Calculated properties

We ran the learned potential PET-MAD (on structures that it relaxed and DFT didn't) on LuYF6 (space group P-1, no. 2) (ion: F, by: vacancy) and found that its MLIP energy barrier for fluorine migration via the vacancy mechanism is 0.39 eV and its MLIP migration energy for three-dimensional vacancy-mediated F diffusion is 0.58 eV.
We ran the learned potential PET-MAD (on structures that it relaxed and DFT didn't) on SrCaF4 (space group P4/mmm) (ion: F, by: vacancy) and found that its MLIP energy barrier for fluorine migration via the vacancy mechanism is 0.17 eV and its MLIP migration energy for three-dimensional vacancy-mediated F diffusion is 0.47 eV.
When tetragonal barium tin tetrafluoride (ion: F, by: vacancy) is calculated with the learned potential PET-MAD (on structures that it relaxed and DFT didn't), the MLIP energy barrier for fluorine migration via the vacancy mechanism is 0.14 eV.